DFT results

- MgSbSe2Br, (110) film, about 11 Å thick (on the ordered crystal's own axes): HSE calculated band-gap energy 2.29 eV
- Y₈SiAs₄S₃ (space group R3̄m, rhombohedral): HISS N(E) within ~0.4 eV of E_F 0.189 states/eV per atom
- Cs2PdTeO6 (space group P-3m1), (11-20) surface, 9.6 Å film: HSE12s electron affinity (EA) 3.92 eV
- CsZnAs (space group P4/nmm, tetragonal): PET-OMAD-S (machine-learned potential) arithmetic mean of the Voigt and Reuss shear moduli 19.98 GPa, Young's modulus E in the Hill approximation 47.61 GPa, C11 55.64 GPa, C12 13.92 GPa, C13 16.50 GPa, C33 32.53 GPa
- Y₂TeS(112̄0) surface (space group P6₃/mmc, hexagonal), t_film = 8.0 Å: r2SCAN+SOC (remark: doubtful: it includes the strain energy of another functional's geometry) surface formation energy 0.99 J/m^2
- In2Ga3P5 (space group C2): GFN1-xTB (tight binding) arithmetic mean of the Voigt and Reuss shear moduli 35.04 GPa, Young's modulus E in the Hill approximation 90.47 GPa, Voigt-Reuss-Hill Poisson ratio ν_VRH 0.291, estimated Vickers hardness (empirical correlation) 5.290 GPa
- Ta4Nb (space group I4/m), (001) surface, 11.5 Å film: r2SCAN+SOC WF 3.71 eV
- BaPtGe₃ (space group I4mm, tetragonal), Ga substitutional on Ge (5-fold site), substitution level 1/15: HSE N(E) within ~0.4 eV of E_F 0.287 states/eV per atom